DFT results

crystal & symmetry & case & theory & r2SCAN rms vibrational amplitude of Ta per Cartesian direction at 298 K [Å] \\
\hline
GaTaO$_{4}$ (gallium tantalate) & Cmmm, no. 65 & element: Ta & r²SCAN, harmonic & 0.068 \\